DFT-r2SCAN predicts that Os on the Fe site (Os_Fe) in tetragonal MnFePt4Ga2 (P4/mmm, no. 123) (1 out of 4) has a unit-cell edge length a of 3.967 angstrom, a c-axis lattice parameter of 7.397 angstrom, an average nearest-neighbor distance at the 12-coordinate dopant site of 2.744 angstrom and an atomic volume change ΔΩ/Ω0 of 0.740 %.
DFT-HSE06 predicts that tetragonal Tl4InBr5 (I4/m, no. 87) has a unit-cell edge length a of 10.67 angstrom, a c-axis lattice parameter of 6.753 angstrom, a crystal density of 5.758 g/cc, a mean NN distance of 3.363 angstrom and a separation of the closest pair of atoms of 3.356 angstrom.
DFT-PBEsol gives SnGe7C2 (I-4m2) a unit-cell edge length a of 3.707 angstrom, a c-axis lattice parameter of 27.62 angstrom, a crystal density of 5.697 g/cc, a mean NN distance of 2.246 angstrom and a separation of the closest pair of atoms of 2.110 angstrom.
DFT-r2SCAN gives vanadium on the Nb site (next to 12 Co, 1 Nb and 3 W) in trigonal TaNb2WCo8 (P3m1, no. 156) (1 out of 6) a unit-cell edge length a of 4.682 angstrom, a c-axis lattice parameter of 7.653 angstrom, an average nearest-neighbor distance at the 16-coordinate dopant site of 2.736 angstrom and an atomic volume change ΔΩ/Ω0 of -0.845 %.
DFT-r2SCAN predicts that Nb on the Ti site (Nb_Ti) in rhombohedral TiTaW2Mo4 (R-3m, no. 166) (x_Nb = 25%) has a unit-cell edge length a of 4.491 angstrom, a c-axis lattice parameter of 43.88 angstrom, an average nearest-neighbor distance at the 8-coordinate dopant site of 2.750 angstrom and an atomic volume change ΔΩ/Ω0 of 0.444 %.
DFT-HSE06 predicts that Sr2MgSb2 (Cmc21) has a unit-cell edge length a of 4.769 angstrom, a lattice parameter b of 17.85 angstrom, a c-axis lattice parameter of 8.035 angstrom, a crystal density of 4.302 g/cc, a mean NN distance of 3.050 angstrom and a separation of the closest pair of atoms of 2.837 angstrom.
DFT-HSE06 gives rhombohedral SrTiO3 (R3m, no. 160) a unit-cell edge length a of 5.512 angstrom, a c-axis lattice parameter of 6.764 angstrom, a crystal density of 5.136 g/cc, a mean NN distance of 2.051 angstrom and a mean Sr–neighbor distance (12 nearest neighbors) of 2.759 angstrom. In experiments on SrTiO3 (isometric, Pm-3m), the density is 5.13 g/cm³ (single crystal).
DFT-PBEsol predicts that Ru substituting for Ti in Ti2InN (P63/mmc) (1 in 16) has a unit-cell edge length a of 3.047 angstrom, a c-axis lattice parameter of 13.88 angstrom, an average nearest-neighbor distance at the 3-coordinate dopant site of 2.201 angstrom and an atomic volume change ΔΩ/Ω0 of -0.417 %.
DFT-r2SCAN gives Mo on the Re site (Mo_Re) in cubic NaReF6 (Fm-3m, no. 225) (1 out of 4) a unit-cell edge length a of 8.306 angstrom and an atomic volume change ΔΩ/Ω0 of 0.070 %.
DFT-r2SCAN gives tetragonal Rh2PtIn (I4/mmm, no. 139) a unit-cell edge length a of 4.032 angstrom and a c-axis lattice parameter of 7.616 angstrom.
DFT-r2SCAN gives B on the N site (B_N) (site 4 of 4) in trigonal Nb5WC2N4 (P3m1, no. 156) (1 out of 16) a unit-cell edge length a of 2.970 angstrom, a c-axis lattice parameter of 17.23 angstrom, an average nearest-neighbor distance at the 6-coordinate dopant site of 2.251 angstrom and an atomic volume change ΔΩ/Ω0 of 0.653 %.
DFT-PBEsol predicts that a (101) film of Fe3Pt2Pd (about 10 Å thick ({301} on the underlying tetragonal axes)) has a unit-cell edge length a of 2.684 angstrom, a lattice parameter b of 11.44 angstrom, a mean NN distance of 2.559 angstrom and a geometric thickness (center to center of the outermost atoms) of 9.379 angstrom.
r²SCAN+D3(BJ) gives As substituting for Sb (site 1 of 3) in SbTe (P-3m1) (1 in 24) a unit-cell edge length a of 4.285 angstrom, a c-axis lattice parameter of 24.22 angstrom, an average nearest-neighbor distance at the 6-coordinate dopant site of 3.000 angstrom and an atomic volume change ΔΩ/Ω0 of -0.582 %.
DFT-r2SCAN gives In on the Sn site (In_Sn) in cubic Na10SrSn12 (I-43m, no. 217) (1 out of 24) a unit-cell edge length a of 11.27 angstrom, an average nearest-neighbor distance at the 9-coordinate dopant site of 3.274 angstrom and an atomic volume change ΔΩ/Ω0 of 0.079 %.
DFT-r2SCAN gives tetragonal RbNiC2N2Br (I4/mmm, no. 139) a unit-cell edge length a of 7.068 angstrom and a c-axis lattice parameter of 11.51 angstrom.
DFT-r2SCAN predicts that monoclinic Zr3Ta2Ti3Si8 (Pm, no. 6) has a unit-cell edge length a of 5.130 angstrom, a lattice parameter b of 3.678 angstrom and a c-axis lattice parameter of 13.45 angstrom.
DFT-PBEsol gives rhombohedral Co2AgAl4 (R3m, no. 160) a unit-cell edge length a of 2.783 angstrom and a c-axis lattice parameter of 43.61 angstrom.
DFT-r2SCAN gives Sb on the Cu site (Sb_Cu) in orthorhombic Sr2CuO3 (Immm, no. 71) (1 out of 5) a unit-cell edge length a of 3.541 angstrom, a lattice parameter b of 3.981 angstrom, a c-axis lattice parameter of 12.72 angstrom, an average nearest-neighbor distance at the 4-coordinate dopant site of 2.049 angstrom and an atomic volume change ΔΩ/Ω0 of 3.328 %.
DFT-PBEsol predicts that a (0001) film of Al (about 14 Å thick) has a unit-cell edge length a of 2.830 angstrom, a mean NN distance of 2.830 angstrom and a geometric thickness (center to center of the outermost atoms) of 11.74 angstrom.
DFT-r2SCAN predicts that Ga substituting for In (site 1 of 7) in In7As2Sb5 (P1) (1 in 14) has a unit-cell edge length a of 4.524 angstrom, a lattice parameter b of 10.12 angstrom, a c-axis lattice parameter of 11.09 angstrom, an average nearest-neighbor distance at the 4-coordinate dopant site of 2.671 angstrom and an atomic volume change ΔΩ/Ω0 of -1.369 %.
DFT-r2SCAN gives Ru substituting for Rh in Rh2CuSi (Fm-3m) (1 in 16) a unit-cell edge length a of 5.840 angstrom, an average nearest-neighbor distance at the 8-coordinate dopant site of 2.516 angstrom and an atomic volume change ΔΩ/Ω0 of 0.007 %.
DFT-r2SCAN gives C on the N site (C_N) (site 4 of 4) in trigonal TaNb2N3 (P-3m1, no. 164) (1 out of 24) a unit-cell edge length a of 2.968 angstrom, a c-axis lattice parameter of 16.75 angstrom, an average nearest-neighbor distance at the 6-coordinate dopant site of 2.197 angstrom and an atomic volume change ΔΩ/Ω0 of 0.139 %.
DFT-PBEsol predicts that Sb on the Sn site (Sb_Sn) in cubic Ba3Pt4Sn4 (I-43m, no. 217) (x_Sb = 12.5%) has a unit-cell edge length a of 8.381 angstrom, an average nearest-neighbor distance at the 4-coordinate dopant site of 2.674 angstrom and an atomic volume change ΔΩ/Ω0 of 0.021 %.
DFT-r2SCAN gives Li on the Cu site (Li_Cu) in cubic KCuF3 (1 out of 7) a unit-cell edge length a of 3.987 angstrom, an average nearest-neighbor distance at the 6-coordinate dopant site of 2.066 angstrom and an atomic volume change ΔΩ/Ω0 of -0.915 %.